Simulation summary

Within DFT-PBEsol, gamma-P3N5 (-1.2% uniaxial strain along [001]) is found to have an energy relative to the unstrained cell of 0.844 meV/atom and a uniaxial stress, positive in tension of -2.169 GPa.
Ga2Al2SbAs3 (Cm) (+2.25% biaxial strain in the (010) plane, other dimensions held) was studied in DFT-PBE, where its energy relative to the unstrained cell equals 10.75 meV/atom and its mean in-plane stress, positive in tension equals 2.976 GPa.
Within PET-OMAD-S (machine-learned potential), ZrMoC2 (P4/mmm) (-0.75% biaxial strain in the (001) plane) is found to have an energy relative to the unstrained cell of 2.458 meV/atom and a mean in-plane stress, positive in tension of -4.718 GPa.
A 2D slab of Ti2HfSe6 (+2.4% uniaxial strain in its plane, at right angles to a shortest lattice vector) was studied in DFT-PBEsol, where its energy relative to the unstrained cell equals 3.818 meV/atom and its uniaxial stress, positive in tension equals 1.531 N/m.